Simulation summary

* bare Si(111), with adatoms and rest atoms (2×2), surface Si atom (bonded to 3 Si, and to Cl of the adsorbate; 1.2 Å below the adsorbate-free surface's top heavy atom) beside reacted HfCl4 (split into Cl3Hf (on Si) and Cl (on Si)), adsorbed at a surface density of 0.65 × 10¹⁴ per cm²: r²SCAN+rVV10 (remark: the real surface's full reconstruction is left out; other products may be lower) bond distance R(Si–Si) 2.34 Å, distance from surface Si to the bonded Cl atom of the adsorbate 2.09 Å
* bare (001) surface of C54-TiSi$_2$, surface Si atom (bonded to Si and 4 Ti, and to Hf of the adsorbate; level with the adsorbate-free surface's top heavy atom; one of 2 alike) beside intact adsorbed HfI4, adsorbed at a surface density of 0.64 × 10¹⁴ per cm²: r²SCAN+rVV10 (remark: the thin slab distorts; the surface is metastable, as it has a lower form) bond distance R(Si–Si) 2.47 Å, shortest Si-Ti bond distance 2.57 Å, max. Si-Ti bond distance 2.81 Å, distance from surface Si to the bonded Hf atom of the adsorbate 2.59 Å
* Si0.5Ge0.5(100)-(2×1), with one H on each dimer atom, surface Si atom (bonded to Si and 2 Ge, and to O of the adsorbate; level with the adsorbate-free surface's top heavy atom) beside reacted acetylacetone (enol) (turned into C5H9O2 (with H from the slab, on Si)), coverage 0.82 per nm²: r²SCAN+rVV10 (remark: one random arrangement of the alloy; other products may be lower) bond distance R(Si–Si) 2.37 Å, shortest Si-Ge bond distance 2.40 Å, max. Si-Ge bond distance 2.44 Å, distance from surface Si to the bonded O atom of the adsorbate 1.66 Å